DFT results

Q: What does LAK on r2SCAN geometries give for an H atom (neighbours Ga at 1.59 Å (which has 3 O), Zn at 1.82 Å (3 O); nearest O at 2.62 and 2.88 Å) at an O vacancy holding two H (charge +1; as two H on metals; the missing O was bonded to 2 Ga and 1 Zn; nearest metals Ga at 1.7 Å, Zn at 1.8 Å, Ga at 2.9 Å, Zn at 3.5 Å and Zn at 3.5 Å) in a-Ga-Zn-O (cation ratio Ga:Zn = 1:5) (remark: a learned potential made the glass; this form is never the stable one in HSE06)?
A: The ¹H isotropic hyperfine coupling constant is 41.2 MHz, the weakest principal hyperfine coupling to the hydrogen-1 nucleus is 38.4 MHz, the principal value of A(¹H) with the second-largest magnitude is 39.8 MHz and the ¹H A-tensor principal value (largest by absolute value) is 45.4 MHz.

Q: What does LAK on r2SCAN geometries give for an H that isn't a hydroxyl's at an O vacancy holding one H (charge 0; with one electron trapped on metals) in amorphous InGaZnO4 of low density (5.53 g/cm³) (remark: not checked against measurements; a learned potential made the glass; such forms are almost never the stable ones; some sites may ionize in a larger cell)?
A: The isotropic part of the hydrogen-1 hyperfine tensor averaged over 16 sites is 52 MHz, the lowest ¹H A_iso among 16 sites is 4 MHz, the A_iso(¹H) (maximum of 16 sites) is 196 MHz, the 1σ scatter of the ¹H Fermi contact coupling over 16 sites is 49 MHz, the isotropic ¹H hyperfine coupling (mean over the 3 sites where it's bonded to 1 Ga) is 17 MHz and the isotropic ¹H hyperfine coupling (mean over the 5 sites where it's bonded to 1 In and 1 Ga) is 34 MHz.

Task: estimate the HSE06 on r2SCAN geometries result for an H atom (neighbours Ga at 1.70 Å (which has 4 O), Zn at 1.81 Å (3 O); nearest O at 2.53 and 2.58 Å) at an O vacancy holding one H (charge 0; as H on metal; the missing O was bonded to 2 Ga and 1 Zn; nearest metals Ga at 1.8 Å, Ga at 2.0 Å, Zn at 2.1 Å, Ga at 2.9 Å and Ga at 3.6 Å) in amorphous In-Ga-Zn oxide (In:Ga:Zn = 1:4:1) (remark: not checked against measurements; a learned potential made the glass; it may ionize in a larger cell; this form is never the stable one in HSE06).
Answer: ¹H isotropic hyperfine coupling constant 99 MHz, weakest principal hyperfine coupling to the hydrogen-1 nucleus 94.0 MHz, principal value of A(¹H) with the second-largest magnitude 96.0 MHz and ¹H A-tensor principal value (largest by absolute value) 106 MHz

Q: What does DFT (r2SCAN) give for an H atom (nearest O at 0.972 and 2.65 Å; its O has Zn at 2.05 Å (which has 4 O), In at 2.30 Å (5 O), In at 2.33 Å (5 O)) at an O vacancy holding two H (charge +1; as one H on metal and a hydroxyl; the missing O was bonded to 2 In and 1 Ga; nearest metals Ga at 1.9 Å, In at 2.4 Å, In at 2.5 Å, Zn at 3.2 Å and Zn at 3.7 Å) in a-In–Ga–Zn–O with cation ratio In:Ga:Zn = 5:1:6 (remark: not checked against measurements; a learned potential made the glass; this form is never the stable one in HSE06)?
A: The ¹H isotropic hyperfine coupling constant is -16.1 MHz, the weakest principal hyperfine coupling to the hydrogen-1 nucleus is 8.5 MHz, the principal value of A(¹H) with the second-largest magnitude is -25.3 MHz and the ¹H A-tensor principal value (largest by absolute value) is -31.4 MHz.

Q: What does HSE06 on r2SCAN geometries give for an H atom (neighbours Zn at 1.72 Å (which has 4 O), Zn at 2.02 Å (4 O), Zn at 2.02 Å (4 O); nearest O at 2.13 and 2.39 Å) with the most spin in its sphere at interstitial H (charge 0; as H on metal; nearest metals Zn at 1.7 Å, Zn at 2.0 Å, Zn at 2.0 Å, Zn at 2.7 Å and Zn at 3.1 Å) in a-In-Zn-O (cation ratio In:Zn = 1:3) (remark: a learned potential made the glass; the structure isn't a minimum in HSE06; this form is never the stable one in HSE06)?
A: The ¹H isotropic hyperfine coupling constant is 833 MHz, the weakest principal hyperfine coupling to the hydrogen-1 nucleus is 829 MHz, the principal value of A(¹H) with the second-largest magnitude is 834 MHz and the ¹H A-tensor principal value (largest by absolute value) is 836 MHz.

Q: What does DFT (r2SCAN) give for an H atom (neighbours Zn at 1.77 Å (which has 3 O), In at 1.95 Å (5 O); nearest O at 2.74 and 2.82 Å; H at 1.74 Å) at an O vacancy holding two H (charge +1; as two H on metals; the missing O was bonded to 4 In and 1 Zn; nearest metals Zn at 1.9 Å, In at 2.4 Å, In at 2.6 Å, In at 2.8 Å and In at 2.8 Å) in amorphous In-Zn oxide (In:Zn = 5:1) (remark: a learned potential made the glass; the structure isn't a minimum in HSE06; this form is never the stable one in HSE06)?
A: The ¹H isotropic hyperfine coupling constant is 405 MHz, the weakest principal hyperfine coupling to the hydrogen-1 nucleus is 402 MHz, the principal value of A(¹H) with the second-largest magnitude is 403 MHz and the ¹H A-tensor principal value (largest by absolute value) is 410 MHz.

Task: estimate the LAK on r2SCAN geometries result for an H atom (neighbours Zn at 1.67 Å (which has 3 O), In at 1.81 Å (4 O); nearest O at 2.27 and 2.60 Å) at an O vacancy holding two H (charge +1; as two H on metals; the missing O was bonded to 1 In and 3 Zn; nearest metals Zn at 1.8 Å, Zn at 2.1 Å, In at 2.1 Å, Zn at 2.6 Å and Zn at 3.5 Å) in a-In–Ga–Zn–O with cation ratio In:Ga:Zn = 1:1:2 (remark: a learned potential made the glass; this form is never the stable one in HSE06).
Answer: ¹H isotropic hyperfine coupling constant 310 MHz, weakest principal hyperfine coupling to the hydrogen-1 nucleus 306 MHz, principal value of A(¹H) with the second-largest magnitude 308 MHz and ¹H A-tensor principal value (largest by absolute value) 316 MHz

Task: estimate the LAK on r2SCAN geometries result for an H atom (neighbours Zn at 1.64 Å (which has 4 O), Zn at 1.78 Å (3 O); nearest O at 2.18 and 2.37 Å) with the most spin in its sphere at interstitial H (charge 0; as H on metal; nearest metals Zn at 1.6 Å, Zn at 1.8 Å, In at 2.7 Å, Zn at 2.9 Å and Zn at 2.9 Å) in a-In-Zn-O (cation ratio In:Zn = 1:5) (remark: a learned potential made the glass; the structure isn't a minimum in HSE06; this form is never the stable one in HSE06).
Answer: ¹H isotropic hyperfine coupling constant 636 MHz, weakest principal hyperfine coupling to the hydrogen-1 nucleus 633 MHz, principal value of A(¹H) with the second-largest magnitude 636 MHz and ¹H A-tensor principal value (largest by absolute value) 637 MHz

Q: What does HSE06 on r2SCAN geometries give for an H that isn't a hydroxyl's at interstitial H (charge 0; with a neutral H atom or a hole on O) in amorphous Ga-Zn oxide (Ga:Zn = 1:1) (remark: a learned potential made the glass; such forms are almost never the stable ones; some sites aren't minima in HSE06; some sites ionize in HSE06)?
A: The isotropic part of the hydrogen-1 hyperfine tensor averaged over 8 sites is 923 MHz, the lowest ¹H A_iso among 8 sites is 809 MHz, the A_iso(¹H) (maximum of 8 sites) is 1135 MHz and the 1σ scatter of the ¹H Fermi contact coupling over 8 sites is 102 MHz.

Q: What does LAK on r2SCAN geometries give for an H atom (neighbours Ga at 1.84 Å (which has 4 O), In at 2.03 Å (4 O); nearest O at 2.48 and 2.62 Å) at an O vacancy holding one H (charge 0; as H on metal; the missing O was bonded to 1 In and 2 Ga; nearest metals In at 1.8 Å, Ga at 1.9 Å, Ga at 2.4 Å, Zn at 2.8 Å and In at 3.0 Å) in a-In–Ga–Zn–O with cation ratio In:Ga:Zn = 2:3:1 (remark: not checked against measurements; a learned potential made the glass; this form is never the stable one in HSE06)?
A: The ¹H isotropic hyperfine coupling constant is 270 MHz, the weakest principal hyperfine coupling to the hydrogen-1 nucleus is 263 MHz, the principal value of A(¹H) with the second-largest magnitude is 266 MHz and the ¹H A-tensor principal value (largest by absolute value) is 282 MHz.

Task: estimate the DFT (r2SCAN) result for an H atom (neighbours Zn at 1.69 Å (which has 4 O), In at 2.06 Å (5 O); nearest O at 2.23 and 2.48 Å) with the most spin in its sphere at interstitial H (charge 0; as H on metal; nearest metals Zn at 1.7 Å, In at 2.1 Å, In at 2.5 Å, Zn at 2.9 Å and Zn at 3.0 Å) in a-In-Zn-O (cation ratio In:Zn = 1:2) (remark: a learned potential made the glass; the structure isn't a minimum in HSE06; this form is never the stable one in HSE06).
Answer: ¹H isotropic hyperfine coupling constant 633 MHz, weakest principal hyperfine coupling to the hydrogen-1 nucleus 631 MHz, principal value of A(¹H) with the second-largest magnitude 632 MHz and ¹H A-tensor principal value (largest by absolute value) 635 MHz

Q: What does LAK on r2SCAN geometries give for an H atom (neighbours Ga at 1.62 Å (which has 3 O); nearest O at 2.58 and 2.60 Å) at an O vacancy holding one H (charge 0; as H on metal; the missing O was bonded to 1 In and 3 Ga; nearest metals Ga at 1.7 Å, In at 2.2 Å, Ga at 2.3 Å, Ga at 2.4 Å and Ga at 3.0 Å) in a-In–Ga–Zn–O with cation ratio In:Ga:Zn = 1:3:2 (remark: not checked against measurements; a learned potential made the glass; this form is never the stable one in HSE06)?
A: The ¹H isotropic hyperfine coupling constant is 82 MHz, the weakest principal hyperfine coupling to the hydrogen-1 nucleus is 76.0 MHz, the principal value of A(¹H) with the second-largest magnitude is 77.0 MHz and the ¹H A-tensor principal value (largest by absolute value) is 93.0 MHz.

Q: What does HSE06 on r2SCAN geometries give for an H atom (neighbours Zn at 1.68 Å (which has 3 O); nearest O at 2.55 and 2.87 Å) with the most spin in its sphere at interstitial H (charge 0; as H on metal; nearest metals Zn at 1.7 Å, Zn at 2.8 Å, Ga at 3.2 Å, Ga at 3.3 Å and Ga at 3.4 Å) in a-Ga-Zn-O (cation ratio Ga:Zn = 2:1) (remark: a learned potential made the glass; this form is never the stable one in HSE06)?
A: The ¹H isotropic hyperfine coupling constant is 1041 MHz, the weakest principal hyperfine coupling to the hydrogen-1 nucleus is 1038 MHz, the principal value of A(¹H) with the second-largest magnitude is 1041 MHz and the ¹H A-tensor principal value (largest by absolute value) is 1043 MHz.

Task: estimate the DFT (r2SCAN) result for an H atom (neighbours Zn at 1.79 Å (which has 4 O), In at 1.96 Å (5 O); nearest O at 2.33 and 2.41 Å) with the most spin in its sphere at interstitial H (charge 0; as H on metal; nearest metals Zn at 1.8 Å, In at 2.0 Å, In at 2.7 Å, Zn at 2.9 Å and Zn at 3.6 Å) in a-In–Ga–Zn–O with cation ratio In:Ga:Zn = 5:1:3 (remark: a learned potential made the glass; the structure isn't a minimum in HSE06; this form is never the stable one in HSE06).
Answer: ¹H isotropic hyperfine coupling constant 719 MHz, weakest principal hyperfine coupling to the hydrogen-1 nucleus 716 MHz, principal value of A(¹H) with the second-largest magnitude 718 MHz and ¹H A-tensor principal value (largest by absolute value) 724 MHz

Q: What does DFT (r2SCAN) give for an H atom (nearest O at 1.005 and 2.96 Å; its O has Ga at 1.89 Å (which has 4 O), Ga at 2.05 Å (5 O)) at interstitial H (charge 0; as a hydroxyl; nearest metals Ga at 2.1 Å, Ga at 2.4 Å, Ga at 2.6 Å, Ga at 2.9 Å and Ga at 3.4 Å) in amorphous Ga2O3 (remark: not checked against measurements; a learned potential made the glass; this form is never the stable one in HSE06)?
A: The ¹H isotropic hyperfine coupling constant is -4.8 MHz, the weakest principal hyperfine coupling to the hydrogen-1 nucleus is -34.3 MHz, the principal value of A(¹H) with the second-largest magnitude is -35.0 MHz and the ¹H A-tensor principal value (largest by absolute value) is 55.1 MHz.

Task: estimate the HSE06 on r2SCAN geometries result for an H atom (neighbours In at 1.78 Å (which has 5 O); nearest O at 2.70 and 2.72 Å) at an O vacancy holding one H (charge 0; as H on metal; the missing O was bonded to 2 In, 1 Ga and 1 Zn; nearest metals Zn at 2.0 Å, In at 2.3 Å, In at 2.3 Å, Ga at 2.3 Å and Ga at 3.3 Å) in a-In–Ga–Zn–O with cation ratio In:Ga:Zn = 4:1:1 (remark: not checked against measurements; a learned potential made the glass; it may ionize in a larger cell; this form is never the stable one in HSE06).
Answer: ¹H isotropic hyperfine coupling constant 20.1 MHz, weakest principal hyperfine coupling to the hydrogen-1 nucleus 19.1 MHz, principal value of A(¹H) with the second-largest magnitude 19.4 MHz and ¹H A-tensor principal value (largest by absolute value) 21.6 MHz